Computed values

| Formula | System | Functional | Remark | Result |
|---|---|---|---|---|
| Nb-doped MgZnO₂ (Pmc2₁), 12.5% Nb_Mg, 2.6×10²¹ cm⁻³ | ordered alloy, neutral dopants in a periodic supercell, undoped r2SCAN lattice parameters, without SOC | HSE06 on r2SCAN geometries | not checked against measurements; one dopant per cell can't show mixed charge states | number of free electrons per dopant 1 |
| I-doped SnO₂ (P42/mnm, 1.04% of O sites substituted, 5.7×10²⁰ cm⁻³) | periodic neutral dopants, r2SCAN lattice of the undoped material, dopant site symmetry m, SOC not included | DFT-r2SCAN | not checked against measurements; another form is close in energy, and other methods may prefer it | number of free electrons per dopant 1 |
| cubic diamond (Fd-3m) with 1.56% substitution of C by Sb (dopant density 2.8×10²¹ cm⁻³) | periodic dopants in charge state q = 0, undoped lattice parameters from r2SCAN, w/o SOC | DFT-r2SCAN | not checked against measurements | number of free electrons per dopant 1 |
| cubic SiC (3C, F-43m) doped with 7.6×10²⁰ cm⁻³ Se (1.56% of the C sites) | periodic dopants in charge state q = 0, undoped lattice parameters from r2SCAN, w/o SOC | LAK on r2SCAN geometries | not checked against measurements | number of free electrons per dopant 2 |
| P-site-doped GaP (F-43m) with 7.7×10²⁰ Se atoms per cm³ (3.12% of that sublattice) | periodic dopants in charge state q = 0, undoped lattice parameters from r2SCAN, w/o SOC | HSE06 on r2SCAN geometries | not checked against measurements | number of free electrons per dopant 1; calculated band gap of the undoped host 2.262 eV |
| Br_S-doped wurtzite CdS (P63mc, 1.39% of S sites, 2.8×10²⁰ cm⁻³) | periodic impurity array (q = 0), undoped r2SCAN+rVV10 latt. params., w/o SOC | DFT-r2SCAN | not checked against measurements | number of free electrons per dopant 1 |
| BP (F-43m) with S on 6.25% of the P sites (2.7×10²¹ cm⁻³) | periodic array of neutral dopants, at the undoped r2SCAN lattice, no spin-orbit coupling | HSE06 on r2SCAN geometries | not checked against measurements | number of free electrons per dopant 1; calculated band gap of the undoped host 1.962 eV |
| silicon-doped cubic BN (space group F-43m), 6.25% B-site substitution, 5.3×10²¹ cm⁻³ | periodic dopants in charge state q = 0, undoped lattice parameters from r2SCAN, w/o SOC | DFT-r2SCAN | not checked against measurements | number of free electrons per dopant 1 |
| anatase TiO2 (I41/amd) with F on 3.12% of the O sites (1.8×10²¹ cm⁻³) | periodic array of neutral dopants, at the undoped r2SCAN lattice, no spin-orbit coupling | DFT-r2SCAN | not checked against measurements | number of free electrons per dopant 1 |
| P-4m2 phase of GaAlAs₂ with tellurium substituted for 1.56% of its arsenic atoms (3.4×10²⁰ dopants per cm³) | ordered alloy, neutral dopants in a periodic supercell, undoped r2SCAN lattice parameters, without SOC | TASK on r2SCAN geometries | not checked against measurements | number of free electrons per dopant 1 |
| Si-doped BP (F-43m, 6.25% of B sites substituted, 2.7×10²¹ cm⁻³) | periodic dopants in charge state q = 0, undoped lattice parameters from r2SCAN, w/o SOC | DFT-r2SCAN | not checked against measurements | number of free electrons per dopant 1 |
| heavily hafnium-doped ZnO (P63mc, 6.25% of the zinc replaced, 2.6×10²¹ dopant atoms/cm³) | periodic dopant array, charge state q = 0, cell fixed to the undoped r2SCAN lattice, local symmetry 3m, no SOC | DFT-r2SCAN | not checked against measurements; another form is close in energy, and other methods may prefer it | number of free electrons per dopant 2 |